Computed values

When a platinum dopant on a silicon site in α-silicon nitride (substitutional on Wyckoff letter c (multiplicity 6), nitrogen coordination number 4, mean neighbour distance 1.74 Å) is calculated with r2SCAN meta-GGA, the Bader charge on Pt for defect charge state q = +2 is 1.39 e, the Bader charge on Pt for defect charge state q = +1 is 1.26 e, the Bader charge on Pt for defect charge state q = -1 is 0.86 e, the Bader charge on Pt for defect charge state q = -2 is 0.54 e, the Bader charge on Pt for defect charge state q = -3 is 0.02 e and the Bader charge on Pt for defect charge state q = -4 is -0.47 e.
When a platinum dopant on an indium site in zinc blende indium phosphide is calculated with r2SCAN+rVV10, the Bader charge on Pt for defect charge state q = +1 is -0.25 e, the Bader charge on Pt for defect charge state q = 0 is -0.27 e and the Bader charge on Pt for defect charge state q = -2 is -0.39 e.
When a platinum dopant on a titanium site in anatase (titanium dioxide) is calculated with r2SCAN meta-GGA, the Bader charge on Pt for defect charge state q = +4 is 2.16 e, the Bader charge on Pt for defect charge state q = +3 is 2.14 e, the Bader charge on Pt for defect charge state q = +2 is 2.06 e, the Bader charge on Pt for defect charge state q = +1 is 1.92 e, the Bader charge on Pt for defect charge state q = 0 is 1.75 e and the Bader charge on Pt for defect charge state q = -2 is 1.04 e.
When the added Pt atom (originally bonded to 3 Pt) carrying 2 Cl and 2 NH3 on Pt(111) with an adatom (1.67 nm^2 surface supercell) is calculated with r2SCAN+rVV10 (remark: a state may be metastable; its electronic state is in doubt; r2SCAN+rVV10's magnetism here may be an artefact), the Bader partial charge on the platinum atom is 0.70 e, the net Bader charge of all ligands is -0.24 e, the Pt atom outward displacement is 0.94 Å, the shortest Pt–surface bond length is 2.82 Å and the number of bonds anchoring the platinum atom to the surface that remain is 1.
We ran r2SCAN meta-GGA on interstitial Pt in zinc-blende GeSi [F-43m] and found that its Bader charge on Pt for defect charge state q = 0 is -1.12 e.
When interstitial Pt inside the layer in free-standing monolayer 2H-WSe2 is calculated with HSE06 hybrid DFT (remark: the same atoms are lower as another defect; such sites, shapes and spins missed their lab check), the Q_B(Pt) at q = 0 is -0.60 e, the net magnetic moment from spin at q = -1 is 1 μ_B, the d(Pt–Se) to the nearest neighbour at q = -1 is 2.33 Å and the Q_B(Pt) at q = -1 is -0.57 e.
We ran r2SCAN meta-GGA on a platinum dopant on a silicon site in sinoite (disilicon dinitride oxide) and found that its Bader charge on Pt for defect charge state q = +2 is 1.46 e, its Bader charge on Pt for defect charge state q = +1 is 1.34 e, its Bader charge on Pt for defect charge state q = 0 is 1.21 e, its Bader charge on Pt for defect charge state q = -1 is 0.98 e, its Bader charge on Pt for defect charge state q = -3 is 0.12 e and its Bader charge on Pt for defect charge state q = -4 is -0.29 e.
We ran r2SCAN meta-GGA on a platinum dopant on a zirconium site in tetragonal zirconia and found that its Bader charge on Pt for defect charge state q = +5 is 2.10 e, its Bader charge on Pt for defect charge state q = +4 is 2.05 e, its Bader charge on Pt for defect charge state q = +3 is 1.90 e, its Bader charge on Pt for defect charge state q = +1 is 1.87 e, its Bader charge on Pt for defect charge state q = 0 is 1.67 e and its Bader charge on Pt for defect charge state q = -2 is 0.86 e.
We ran r2SCAN meta-GGA on interstitial Pt in GeSi3 [P-4m2] (an ordered alloy) (remark: may be far off, from a poor partition) and found that its Bader charge on Pt for defect charge state q = 0 is -1.37 e.
When a platinum dopant on a gallium site in zinc blende gallium arsenide is calculated with r2SCAN meta-GGA, the Bader charge on Pt for defect charge state q = 0 is -0.38 e and the Bader charge on Pt for defect charge state q = -2 is -0.51 e.
We ran r2SCAN meta-GGA on a platinum dopant on a silicon site in zinc blende silicon carbide and found that its Bader charge on Pt for defect charge state q = +2 is 0.50 e, its Bader charge on Pt for defect charge state q = +1 is 0.42 e and its Bader charge on Pt for defect charge state q = -1 is 0.21 e.